amorphous InGaZnO<sub>4</sub> with a low mass density of 5.53 g cm⁻³, In atom (bonded to 6 O at 2.11 to 2.32 Å) (the higher in coupling of 2 such), quenched structure 5, no defects / r2SCAN with semicore states (remark: such values missed their lab check, which had only other elements; a learned potential made the glass; the sign means little, as η is near 1) / quadrupole coupling constant C_Q of ¹¹⁵In -153 MHz